First-principles data

Q: What does r2SCAN+rVV10 give for La$_{3}$IrNSe in P2$_{1}$/m?
A: The 2p orbital population per N atom (occupied states) is 3.8, the normalized first moment of the occupied N 2p projected density of states about E$_{F}$ is -2.46 eV, the 4p orbital population per Se atom (occupied states) is 4.6 and the normalized first moment of the occupied Se 4p projected density of states about E$_{F}$ is -3.48 eV.

Q: What does r²SCAN give for LuBiO$_{4}$ in C2/c?
A: The magnitude of C$_{Q}$(Bi) is 204 MHz and the highest zero-field quadrupole resonance frequency of the Bi nuclei is 33.9 MHz.

Task: estimate the r²SCAN result for Zr4Zn2S in C2/m.
Answer: L* (CIELAB colour) 75, a* (CIELAB colour) 1, b* 2 and chroma C* 2

Q: What does r2SCAN+U give for Li$_{5}$UO$_{5}$ in C2/m?
A: The net magnetic moment μ is 0.00 Bohr magnetons per atom.